formula	space group	case	theory	remark	result
WRu2Cu	Fm-3m	-	DFT-PBEsol	-	min. optical phonon freq. at Γ (imag. as negative) 140.4 cm⁻¹
MoTa2W3	Amm2	-	PET-MAD-S 1.6 (machine-learned potential)	-	min. optical phonon freq. at Γ (imag. as negative) 107.5 cm⁻¹
monoclinic InGa3P4	Pm	pressure: 3 GPa	DFT-HSE06	-	min. optical phonon freq. at Γ (imag. as negative) 59.70 cm⁻¹
monoclinic Pb7Sn3	C2/m	in the In7Sn3 lattice	DFT-PBEsol	-	min. optical phonon freq. at Γ (imag. as negative) 21.80 cm⁻¹
B1 titanium monocarbide	-	-1.5% strain applied along the [001] axis	DFT (LDA)	-	min. optical phonon freq. at Γ (imag. as negative) 547.0 cm⁻¹
monoclinic SbTe5	P2/m	-	DFT-r2SCAN	-	min. optical phonon freq. at Γ (imag. as negative) -40.36 cm⁻¹
tetragonal Ca3Ga2O6	I4/mmm	-	MACE-MPA-0 (machine-learned potential)	-	min. optical phonon freq. at Γ (imag. as negative) 70.25 cm⁻¹
tetragonal Cs2SeI4	I4/mmm	-	r²SCAN+D3(BJ)	-	min. optical phonon freq. at Γ (imag. as negative) 11.82 cm⁻¹; average electronic part of the relative permittivity 3.753; isotropically averaged refractive index n(λ → ∞) 1.937
tetragonal Ru2CuAl3	P4/mmm	-	DFT-HSE06	-	min. optical phonon freq. at Γ (imag. as negative) 118.3 cm⁻¹
rhombohedral AgAlF6	R-3	-	DFT-r2SCAN	doubtful: a missing or small moment may come from starting with too little spin, or none	min. optical phonon freq. at Γ (imag. as negative) -159.6 cm⁻¹
rhombohedral In3Ti3AlAs7	R3m	-	MACE-MPA-0 (machine-learned potential)	-	min. optical phonon freq. at Γ (imag. as negative) 14.17 cm⁻¹
trigonal InGa3P2Sb2	P3m1	+3% (0001) biaxial strain, out-of-plane dimension fixed	PET-OMat-S (machine-learned potential)	-	min. optical phonon freq. at Γ (imag. as negative) 37.12 cm⁻¹